First-principles data

orthorhombic InCo2Y (Pmma, No. 51) by DFT (PBEsol) => calculated band gap 0.00 eV
Nb5WCo4 (P4/mmm), -0.75% uniaxial strain along [001] by PET-OMat-S (machine-learned potential) (remark: doubtful: it relaxed to a cell whose proportions differ from the given one's by over 8%) => energy relative to the unstrained cell 0.291 meV/atom, uniaxial stress, positive in tension -0.751 GPa